## ThMo2O8 (P212121), (001) surface
r2SCAN meta-GGA results
surface energy γ: 0.43 J m⁻²

## orthorhombic Ca2LaYGa2O8(110) surface (Pmc21, orthorhombic)
r2SCAN meta-GGA results
surface energy γ: 1.33 J m⁻²